First-principles data

Within a collision-limit estimate on PBE0-D3(BJ), the gas-phase reaction Zr(SiH3)4 → Zr(SiH3)3 + SiH3 (remark: not checked against measurements) is found to have a log10 of an upper bound on the high-pressure rate constant in s⁻¹ at 200 °C of -6.7, a log10 of an upper bound on the high-pressure rate constant in s⁻¹ at 300 °C of -2.4 and a log10 of an upper bound on the high-pressure rate constant in s⁻¹ at 400 °C of 0.6.
a 5-atom Al cluster on bare β-Mo2N(001) (lowest flat-lying form) was studied in GGA-PBEsol, where its minimum intra-cluster Al-Al bond length equals 2.93 Å, its d_min to surface N equals 1.93 Å, its net Bader charge of the cluster equals 3.14 e, its μ_spin(cluster), Hirshfeld equals 0.0 Bohr magnetons and its adhesion energy relative to the free cluster frozen in its supported geometry (positive = bound) equals 14.69 eV.
Within r2SCAN + Boltzmann transport with a constant mean free path, Nb3Bi (space group Pm-3n) (r2SCAN structure) (remark: this method missed its lab check; the mean Hall coefficient's sign depends on the scattering that is assumed; the bands' parts of the mean Hall coefficient nearly cancel, so unequal scattering could change even its sign) is found to have an ordinary Hall coefficient for ωcτ ≪ 1 at 295 K (RH < 0 for electrons) of 5.81 ×10⁻¹⁰ m³/C.
SiFCH3* → CH3* + SiF* on Mo(110) was studied in rev-vdW-DF2 (remark: this method missed its lab check), where its activation energy from the adsorbed reactant equals 0.29 eV.
Ag at the Ge position in GeSi3 (space group P-4m2) (ordered alloy) was studied in r²SCAN (remark: the spin is unsure), where its unpaired-electron count n_unp at a net charge of 0 equals 1 and its on-site magnetic moment of Ag in the 0 charge state, integrated over the PAW sphere equals 0.10 Bohr magnetons.
Ge2Mo (space group Pnma) (geometry optimized at the r²SCAN level, axis convention b < a < c) was studied in HSE (remark: its Fermi surface is small, so slight doping could change this greatly), where its average carrier speed at the Fermi level equals 3.99 ×10⁵ m/s.
The etch step (*Si)SiF3 + HCl(g) → *SiH + SiClF3(g) (HCl breaking the last Si-Si back bond; once the site has reacted with 2 HF) on (2×1)-reconstructed Si(100) carrying one H on every dimer atom (1.18 nm² surface cell) was studied in HSE06-D3(BJ)//r2SCAN+rVV10 (remark: not checked against measurements), where its reactant adsorption energy before reaction (negative means binding) equals -0.21 eV and its lowest reaction energy found among the sites, separated reactants to separated products equals -0.80 eV.
The etch step (*O)3SiF + F(g) → (*O)2SiF2 + *O• (F• breaking the Si-O back bond, from the Si side) on α-cristobalite SiO2(101) with 4.9 F per nm² (1.63 nm² cell) was studied in ωB97M-V//r2SCAN+rVV10 (remark: not checked against measurements), where its reactant adsorption energy before reaction (negative means binding) equals -0.13 eV and its reaction energy relative to the separated reactants equals -0.82 eV.
Within r2SCAN on rescaled RPBE geometries, the B interstitial in Co (space group P63/mmc) (FM, p(B2H6) = p(H2) = 1 bar, compound formation neglected) (remark: the same calculation in RPBE missed its lab check on heats of solution; this functional tends to overestimate metals' moments; beyond the dilute limit, so only a formal value) is found to have a log₁₀ solubility of B (B/host atomic ratio) at 400 °C of -1.3 and a log₁₀ solubility of B (B/host atomic ratio) at 800 °C of 1.2.
the reaction CH2CHCC* → CHCHCC* + H* on Al/Rh-terminated RhAl(110) was studied in r2SCAN+rVV10//rev-vdW-DF2 (remark: the same calculation in rev-vdW-DF2 missed its lab check), where its activation energy from the adsorbed reactant equals 0.45 eV.
Ta-substituted PtSi(011) (Si-terminated, one Si → Ta, site depth 3.1 Å) (axes chosen so that b < a < c) was studied in BEEF-vdW on rescaled rev-vdW-DF2 geometries (remark: the same calculation in rev-vdW-DF2 missed its lab check on pure metals), where its E_sub (Ta replacing Si, solid Ta and Si as references) equals 1.52 eV and its energy change on moving the impurity to this site from an equivalent site 5.1 Å below the surface equals -0.37 eV.
Within scalar-relativistic ωB97M-V, an isolated pair of neutral Zr and Cs atoms (lowest electronic state found, head-on collision, by centre-of-mass energy) (remark: not checked against measurements) is found to have a minimum approach distance at an energy of 1 eV of 2.410 Å, a minimum approach distance at an energy of 3 eV of 2.189 Å, a minimum approach distance at an energy of 10 eV of 1.900 Å, a minimum approach distance at an energy of 30 eV of 1.609 Å, a minimum approach distance at an energy of 100 eV of 1.278 Å and a minimum approach distance at an energy of 300 eV of 0.981 Å.
Within r2SCAN+rVV10, one nickel atom on free-standing monolayer 1H-WSe2 with a vacancy of one tungsten and three of its selenium neighbours (cut from the upper face) (adsorbed from above) is found to have an electrons lost by Ni according to Bader charge analysis of 0.18 e, a Hirshfeld moment on Ni of 0.00 Bohr magnetons, a total magnetic moment of 0 Bohr magnetons, a minimum Ni–Se separation of 2.34 Å and a minimum Ni–W separation of 2.56 Å.
a vacant O site at the 180° domain wall lying in the (100) plane of the polar o-phase (Pca2₁) of HfO2 (3-coordinate O site, defect at (0.25, 0.75, 0.25) of the nonpolar prototype cell, charge state 0, one per 51 Å² of a wall that preserves the tetragonal pattern and polar-layer registry and moves with each O staying in its cation tetrahedron) was studied in r2SCAN+rVV10 (remark: not checked against measurements; the fixed cell favours places midway through a step; depends on the cell's width), where its migration barrier for the domain-wall step through the defect, easier direction equals 0.078 eV, its energy barrier for the domain wall to step through the defect in the harder direction equals 0.080 eV, its overall DW propagation barrier across the defect site (easier direction) equals 0.424 eV and its overall DW propagation barrier across the defect site (harder direction) equals 0.446 eV.
gaseous SbMe2(NHMe) (name: dimethyl(methylamido)antimony) was studied in binary-encounter-Bethe (BEB) theory on Hartree-Fock orbitals with an ωB97M-V threshold (remark: not checked against measurements), where its electron collisional ionisation rate coefficient in a Maxwellian plasma with kT_e = 2 eV equals 7e-16 m³/s, its electron collisional ionisation rate coefficient in a Maxwellian plasma with kT_e = 3 eV equals 4.5e-15 m³/s, its electron collisional ionisation rate coefficient in a Maxwellian plasma with kT_e = 5 eV equals 2.5e-14 m³/s and its electron collisional ionisation rate coefficient in a Maxwellian plasma with kT_e = 10 eV equals 1.2e-13 m³/s.
Within r²SCAN, GaN (space group P63mc) with 2.08% Si occupancy of the Ga sites (9.2×10²⁰ Si atoms per cm³) (periodic dopants in charge state q = 0, undoped lattice parameters from r2SCAN) (remark: the same calculation in HSE06 missed its lab check) is found to have a relative shift in the optical (conductivity) effective mass caused by the spin–orbit interaction (undoped host, rigid-band model, matched electron concentration) of 0.0 %.
a single Al adatom on θ-TaN(0001), with a full layer of NH in the places of the next N was studied in r2SCAN+rVV10 (remark: this method missed its lab check on metal adatoms; the program warned about an electronic state; the slab's magnetism may be an artefact; an idealized termination), where its E_ads (vs. isolated atom, negative = bound) equals -4.017 eV.
Within LAK on r2SCAN geometries, an O atom (neighbours In at 2.14 Å (which has 6 O), In at 2.15 Å (5 O), In at 2.20 Å (5 O), In at 2.53 Å (5 O); 2.52 Å from the defect) at an O vacancy (charge +1; the missing O was bonded to 3 In; nearest metals In at 2.0 Å, In at 2.0 Å, In at 2.2 Å, Ga at 3.5 Å and Zn at 3.7 Å) in a-InGaZnO (In:Ga:Zn = 3:1:2) (remark: a learned potential made the glass; this form is never the stable one in HSE06) is found to have an integrated s spin density within the atom's PAW sphere of 0.008 electrons and an atomic p spin population (PAW sphere) of 0.043 electrons.
An O atom (bonded to 3 In; 3.84 Å from the defect) at an O vacancy (charge +2; the missing O was bonded to 4 In; nearest metals In at 2.2 Å, In at 2.2 Å, In at 2.7 Å, In at 3.4 Å and In at 3.7 Å) in a-InGaZnO (In:Ga:Zn = 4:1:1) was studied in HSE06 on r2SCAN geometries (remark: such values missed their lab check; a learned potential made the glass; includes a lasting rearrangement of the glass), where its electric quadrupole coupling constant C_Q of the O-17 nucleus equals 5.42 MHz.
a W adatom on bare RuAl(110) was studied in rev-vdW-DF2, where its nearest Ru neighbor distance at the minimum-energy binding site equals 2.28 Å, its vertical distance above the outermost atom of the clean surface, at the minimum-energy site equals 1.66 Å, its Bader charge q in the most favorable site equals -0.17 e and its absolute Hirshfeld spin moment of the adatom at its most stable site equals 0.00 Bohr magnetons.
Vanadium at the Si position in beta-N4Si3 (total spin moment of 0 μB in the +1 charge state and 1 μB in the 0 charge state) was studied in DD-r2SCAN, where its transition level ε(+/0) measured from the VBM equals 1.44 eV and its transition level ε(+/0) measured down from the CBM equals 5.51 eV.
Within harmonic transition-state theory on rev-vdW-DF2, *CH3CCHC(CH2)O → *CH3CCHCCH2 + *O on theta-CuAl2(001) (Al-terminated) (remark: this method missed its lab check on barriers) is found to have a log10 of the rate constant of the forward reaction in s⁻¹ at 200 °C of 3.7, a log10 of the rate constant of the forward reaction in s⁻¹ at 300 °C of 5.5, a log10 of the rate constant of the forward reaction in s⁻¹ at 400 °C of 6.8 and a log10 of the reverse rate constant in s⁻¹ at 300 °C, per site at unit coverages of -6.4.
Within rev-vdW-DF2//r2SCAN+rVV10, the reaction HfCl4 → HfCl4* (between the inhibitors) at a full inhibitor layer of bis(dimethylamino)dimethylsilane (bound by SiMe2(NMe2)2 → SiC4H12N* + C2H6N*; 1.3 per nm²) on bare C54-TiSi2(001) (1.57 nm² cell) (remark: not checked against measurements; the slab has a lower form; the top may be a constrained point on the way into the layer) is found to have a ΔETS (vs. separated reactants) of -0.16 eV and an activation barrier from the adsorbed state of 0.15 eV.
Within ωB97M-V/SMD//B3LYP-D4 with 12 explicit outer waters, the aqueous equilibrium [MoOCl(OH)3(H2O)]⁻ ⇌ [MoO2Cl(OH)2]²⁻ + H2O + H⁺ (remark: this method missed its lab check; the method's mean absolute error on like measurements is 1.6 log units) is found to have an acidity constant pK_a at 25 °C of 12.5 and a standard Gibbs energy of reaction (ΔrG°) at 25 °C of 71.2 kJ/mol.
the gas-phase dissociation TeH(vinyl)⁺ → TeH⁺ + C2H3 was studied in ωB97M-V//ωB97X-D3(BJ) (remark: not checked against measurements), where its energy of dissociation at 0 K equals 3.44 eV.
Within RPBE//r2SCAN+rVV10, the reaction AlHMe2 → C2H6Al* + H* (by C-H scission, on the surface's metal atoms; AlHMe2 = hydridodimethylaluminium) on clean TiN(100) (1.16 nm² supercell) (remark: r2SCAN+rVV10 missed its lab check on barriers) is found to have an activation barrier from the adsorbed state of 1.96 eV and a ΔETS (vs. separated reactants) of 0.79 eV.
Within rev-vdW-DF2, the reaction Ru(CO)5(g) + 6 Al(CH3)3(g) → RuAl6(s) + 5 CO(g) + 18 CH3(g) (remark: this method missed its lab check, putting depositions too far uphill) is found to have a ΔE_elec of reaction of 33.42 eV, a Gibbs reaction energy at 200 °C, all gases at 1 bar each of 21.58 eV, a Gibbs reaction energy at 300 °C, all gases at 1 bar each of 19.48 eV and a Gibbs reaction energy at 400 °C, all gases at 1 bar each of 17.41 eV.
Within LAK on r2SCAN geometries, an O atom (bonded to 2 In and 2 Zn; 3.46 Å from the defect) at interstitial H (charge +1; as a hydroxyl; nearest metals In at 2.6 Å, In at 2.6 Å, Zn at 2.7 Å, Zn at 2.8 Å and Zn at 3.0 Å) in In-Zn-O in the amorphous phase (In:Zn at. ratio 2:1) (remark: such values missed their lab check; a learned potential made the glass; includes a lasting rearrangement of the glass; the sign means little, as η is near 1) is found to have an electric quadrupole coupling constant C_Q of the O-17 nucleus of 1.79 MHz.
Within r2SCAN+rVV10, Mg-substituted polar orthorhombic ZrO2 with Mg on 6.25% of cation sites and 3.12% of the O sites vacant to compensate it (zero stress, single Zr30Mg2O62 SQS, homogeneous polarization switching via the tetragonal phase) (remark: not checked against measurements) is found to have a polarization switching barrier of 11.7 meV per formula unit, an energy difference between the reversed and initial states at fixed dopant positions of 0.4 meV per formula unit and a Psp (half the switching charge along c) of 43.9 μC cm⁻².
the reaction AlH(CH3)2F* → AlH(CH3)2* + F* on Al/Ir-terminated IrAl(110) was studied in harmonic transition-state theory on optB88-vdW//rev-vdW-DF2 (remark: the same calculation in rev-vdW-DF2 missed its lab check on barriers; a bond is so stretched that an adsorbate may be little more than its pieces), where its log10 of the rate constant of the forward reaction in s⁻¹ at 200 °C equals 3.5, its log10 of the rate constant of the forward reaction in s⁻¹ at 300 °C equals 5.3, its log10 of the rate constant of the forward reaction in s⁻¹ at 400 °C equals 6.6 and its log10 of the reverse rate constant in s⁻¹ at 300 °C, per site at unit coverages equals 10.2.
Within LAK with a full core hole on r2SCAN geometries, an O atom (neighbours Zn at 1.96 Å (which has 4 O), In at 2.05 Å (4 O), In at 2.14 Å (5 O); 2.45 Å from the defect) at an O vacancy (charge +2; the missing O was bonded to 2 In and 1 Ga; nearest metals In at 2.2 Å, Ga at 2.5 Å, In at 2.5 Å, Zn at 3.4 Å and In at 3.9 Å) in amorphous In-Ga-Zn oxide (In:Ga:Zn = 1:1:2) (1 eV broadening, energy scale calibrated to ZnO's measured peak) (remark: not checked against measurements; a learned potential made the glass; includes a lasting rearrangement of the glass) is found to have an absolute height of the 1st of 2 peaks in the oxygen K-edge absorption spectrum of 0.72 Mb and an O K-edge XANES peak height (absolute cross section, 2nd of 2 peaks) of 0.87 Mb.
Within r2SCAN with semicore states, a Ga atom (bonded to 4 O at 1.78 to 1.88 Å) in a-InGaZnO (In:Ga:Zn = 1:3:6) (pristine structure from quench run 2) (remark: such values missed their lab check; a learned potential made the glass) is found to have a ⁷¹Ga C_Q of -21.0 MHz.